RbAuSe (Cmcm), (010) surface, ending in Se over Rb by r2SCAN+rVV10 => E_surf 0.35 J/m^2
ordered Mg0.5Zn0.5Se (Pmn2_1, No. 31), hydrogen interstitial by DD-RSH-CAM => ε(+1/-1) − E_v 2.16 eV, E_c − ε(+1/-1) 1.66 eV
Au2SrO4 (I4_1/a, No. 88), (1 1 0) slab, terminated by half a plane of Au, with O beneath by DFT (r2SCAN) => E_surf 1.43 J/m^2
garnet Al5Y3O12, diffusion of interstitial bromine, q=-1 by DFT (r2SCAN) (remark: In r2SCAN a form with the displaced host atom further from the guest, or the host further rearranged, lies up to 0.9 eV below the lowest compact form) => migration barrier in all three dimensions 1.24 eV